formula, symmetry, case, functional, remark, E_vac − E_VBM [eV]
Sb2S3, No. 62, "2D form, 1 monolayer", PBE+D3(BJ), -, 5.41
Sr2SbPSe6, -, sheet, PBE+D3, doubtful, 6.37
CsCl, -, "(110)-oriented film, approx. thickness 14 Å, F instead of the outermost Cl", DFT (LDA), -, 4.06
La2SO6, No. 15, "(001) face, d_slab = 7.9 Å", DFT-PBE, -, 4.79